Calculated properties

Task: estimate the HSE06 result for Fe2Co2PtNi (10-10) (P-3m1) (14.0 Å film) (remark: doubtful: the cells may be in different spin or electronic states, so their differences needn't come from the stated change).
Answer: N(E) within ~0.2 eV of EF 0.185 states/eV per atom and spin polarization P close to the Fermi level 41.73 %